DFT results

At the PBE level, nickel disilicide (space group Fm-3m) (-1.2% [001] uniaxial strain) (remark: without LO-TO splitting) shows a highest-frequency Γ mode without LO–TO splitting of 326 cm⁻¹.
At the r2SCAN level, AlSn (space group P3m1) shows a D_calc of 5.415 g cm⁻³, an average distance from each atom to its closest neighbor of 2.901 Å, an a of 3.211 Å, a cell length c of 10.01 Å and a mean Al-site bond distance (CN = 12) of 3.056 Å.
At the MACE-MPA-0 (machine-learned potential) level, Ag2CaGeO4 (space group I-42m) (+2.4% [100] uniaxial strain) shows an elastic strain energy of 1.162 meV per atom and a tension-positive uniaxial stress of 1.001 GPa.
According to LDA, Ni4SiGe3 (space group Pm) (-2.4% biaxial strain in the (100) plane, other dimensions held) has a density of states N(E) averaged over approximately E_F ± 0.2 eV of 0.255 states/eV per atom, an elastic strain energy of 18.05 meV per atom and an average in-plane stress (tensile positive) of -10.23 GPa.
According to PBE+D3(BJ), palladium thiophosphate (space group P-3m1) (-1.5% isotropic strain within the (0001) plane) has a minimum optical phonon frequency ω_min at the Γ point (imaginary modes negative) of 78.74 cm⁻¹, an average electronic part of the relative permittivity of 7.423 and an orientationally averaged refractive index in the long-wavelength limit of 2.724.
According to PBEsol, FeLa2O6Sc (space group P4/mmm) (remark: doubtful) has a largest local magnetic moment (spin contribution) of 2.008 μB.
At the HSE06 level, NaBiHf2O6 (space group R3) shows a calculated smallest valence-to-conduction band gap at the same k-point of 4.498 eV.
At the PBE level, Li2PbNP (space group P4/mmm) shows an a of 4.065 Å, a cell length c of 4.717 Å, a D_calc of 5.668 g cm⁻³ and an average distance from each atom to its closest neighbor of 2.266 Å.